Computed values

According to optB88-vdW//rev-vdW-DF2, the reaction Rh(acac)(cod)* + O* → Rh(cyclo[CH2CH2CHCHCH2CHCHCH])(acac)* + OH* on Rh(100) (acac: acetylacetonate, cod: 1,5-cyclooctadiene) (remark: the same calculation in rev-vdW-DF2 missed its lab check) has a reaction barrier referenced to the separately adsorbed reactants of 1.21 eV.

At the r²SCAN+rVV10//rev-vdW-DF2 level, MoF6* + SiH3* → MoF5* + SiH3F* on the Mo/Si-terminated tetragonal MoSi2(110) surface (remark: the same calculation in rev-vdW-DF2 missed its lab check; only an estimate, as no saddle converged) shows a reaction barrier referenced to the separately adsorbed reactants of 0.39 eV.

According to r²SCAN+rVV10//rev-vdW-DF2, the elementary step RuCl2(CO)3* + H* ⟶ RuCl(CO)3* + HCl* on H-precovered Ru(0001) at 9.8 H per nm² (supercell area of 1.02 nm²) (remark: the same calculation in rev-vdW-DF2 missed its lab check on clean surfaces' barriers; the barrier may be too high, as the path starts above the reactants' lowest state; the barrier may be too low, as DFT didn't follow the whole path; DFT didn't follow the whole path) has a reaction barrier referenced to the separately adsorbed reactants of 1.63 eV.

According to RPBE//rev-vdW-DF2, the reaction Al(N(CH3)2)2* + NiCl2* → Al(N(CH3)2)2Cl* + NiCl* on Al-terminated Ni2Al3(10-11) has a reaction barrier referenced to the separately adsorbed reactants of 0.73 eV.